Formula & Symmetry & Method & Result \\
\hline
La2WO6 & P2_1/c, monoclinic & r²SCAN & electron m* (∥ b) 1.8 m_0; m_e* at 6° from the (100) plane normal 2.3 m_0; conduction-band effective mass at 6° from the c axis 3.7 m_0 \\
LaAuS2 & P2_1/m, monoclinic & r2SCAN+rVV10 & effective mass of electrons at an angle of 2° to [101] 0.39 m_0; m_e* at 29° from the (100) plane normal 0.46 m_0; electron m* (∥ b) 0.69 m_0 \\
Cs2Y2SeS3 & P3m1, trigonal & r2SCAN+rVV10 & electron effective mass in the ab plane 0.49 m_0; electron mass parallel to the c-axis 0.57 m_0 \\
Li4PaS4 & C2/m, monoclinic & r²SCAN & electron m* (∥ b) 3.2 m_0 \\
ZnAl2TeSe3 & P1, triclinic & r2SCAN+rVV10 & effective mass of electrons at an angle of 6° to [110] 0.18 m_0; effective mass of electrons at an angle of 2° to [1−10] 0.30 m_0; effective mass of electrons at an angle of 5° to the normal of the ab plane 0.42 m_0 \\
AgRhMo2O8 & P-3m1, trigonal & r²SCAN & electron effective mass in the ab plane 1.9 m_0 \\
SrEuNiO2Br2 & I4mm, tetragonal & r2SCAN+U & electron effective mass in the ab plane 50 m_0; electron mass parallel to the c-axis 8.3 m_0 \\
Mn3ClF5 & Cmmm, orthorhombic & r2SCAN+U & electron m* (∥ b) 0.48 m_0; electron effective mass m_e* along the a direction 0.52 m_0; electron mass parallel to the c-axis 0.53 m_0 \\
Rb4Ni3F10 & I4/mmm & r2SCAN+U & electron effective mass in the ab plane 2.8 m_0 \\
CdSbAsO6 & P-31c, trigonal & r²SCAN & electron effective mass in the ab plane 0.26 m_0; electron mass parallel to the c-axis 0.32 m_0 \\
TmYCr2O8 & F222, orthorhombic & r2SCAN+U & electron effective mass m_e* along the a direction 2.3 m_0; electron m* (∥ b) 6.8 m_0; electron mass parallel to the c-axis 6.8 m_0 \\
LiUBr6 & C2, monoclinic & r2SCAN+rVV10 & electron m* (∥ b) 16 m_0; electron effective mass m_e* along the a direction 31 m_0 \\
C7H6AgF3N2O2 & P-1, triclinic & r2SCAN+rVV10 & effective mass of electrons at an angle of 14° to [01−1] 2.4 m_0; effective mass of electrons at an angle of 8° to [011] 8.2 m_0; effective electron mass along a* 13 m_0 \\
Li2PbNpBr8 & P-1, triclinic & r2SCAN+rVV10 & effective mass of electrons at an angle of 15° to [1−10] 10 m_0; effective mass of electrons at an angle of 18° to [11−1] 20 m_0 \\
CsRb2Ga3F12 & R-3m, rhombohedral & r²SCAN & electron effective mass in the ab plane 0.53 m_0; electron mass parallel to the c-axis 0.61 m_0 \\
Na3Tl3VCl8 & R-3m, rhombohedral & r2SCAN+U+rVV10 & electron effective mass in the ab plane 0.59 m_0; electron mass parallel to the c-axis 0.77 m_0 \\
KCuSc2S4 & Cmcm, orthorhombic & r²SCAN & electron effective mass m_e* along the a direction 0.43 m_0; electron m* (∥ b) 1.9 m_0; electron mass parallel to the c-axis 4.5 m_0 \\
Rb2PrErTe4 & P2/m, monoclinic & r2SCAN+rVV10 & electron m* (∥ b) 0.40 m_0; m_e* (7° from [100]) 0.50 m_0; effective mass of electrons at an angle of 7° to the normal of the ab plane 0.81 m_0 \\
Rb2CrO4 & Pnma & r²SCAN & electron effective mass m_e* along the a direction 5.3 m_0; electron mass parallel to the c-axis 14 m_0; electron m* (∥ b) 21 m_0 \\
FrCuNpTe3 & Cmcm, orthorhombic & r2SCAN+rVV10 & electron mass parallel to the c-axis 1.4 m_0 \\
(VO)2(SeO3)3 & P21/c & r²SCAN & electron m* (∥ b) 5.1 m_0; effective mass of electrons at an angle of 14° to the normal of the ab plane 16 m_0 \\
RbAgPbCl6 & P312, trigonal & r2SCAN+rVV10 & electron effective mass in the ab plane 2.2 m_0; electron mass parallel to the c-axis 1.4 m_0 \\
CaBi2ZrO6 & R3, rhombohedral & r²SCAN & electron effective mass in the ab plane 1.0 m_0; electron mass parallel to the c-axis 0.75 m_0 \\
Zn2Fe3CrO8 & R-3m, rhombohedral & r2SCAN+U & electron effective mass in the ab plane 1.8 m_0; electron mass parallel to the c-axis 33 m_0 \\